| Compound | Symmetry | Method | Electron band mass [m₀] |
|---|---|---|---|
| Ge₃N₈Si₃ | Pm | PBEsol | 0.38 |